DFT results

At the r²SCAN level, HoB6 (Pm-3m) shows a formation energy from the elements of -0.4 eV per atom. According to r²SCAN, Fe4Pt5Zn (P4/mmm) has a formation energy from the elements of -0.4 eV per atom. At the r²SCAN level, Nb2Ta2Ti4W (P-1) shows a formation energy from the elements of 0.0 eV per atom. At the r²SCAN level, LaY3 (Cmmm) shows a formation energy from the elements of 0.1 eV per atom.